First-principles data

DFT (PBEsol) predicts that Ba2TiVO6 (P4/mmm) (+2% uniaxial strain along [001]) has a density of states within about 0.2 eV of the Fermi level of 0.237 states/eV per atom, a spin polarisation near the Fermi level of 42.87 %, a largest spin moment on one atom of 0.603 μB, an energy relative to the unstrained cell of 3.114 meV/atom and a uniaxial stress, positive in tension of 4.267 GPa.